Calculated properties

Calculations on B5P2As2Sb (R3m) with GGA-PBEsol yield a static dielectric constant ε_0 of 10.3.

With r²SCAN, we obtain for ZnHg3PbS5 (R3m) a calculated smallest valence-to-conduction band gap at the same k-point of 0.412 eV.

Calculations on V2WTiGe2 (P4mm) with SCAN yield a density of states N(E) averaged over approximately E_F ± 0.2 eV of 0.526 states/eV per atom.

Calculations on Co2CaSi2 (I4/mmm) (-1.2% biaxial strain in the (001) plane) with PET-MAD-S 1.6 (machine-learned potential) yield an E_strain of 3.392 meV/atom and a mean in-plane stress σ_∥ (positive = tensile) of -3.106 GPa.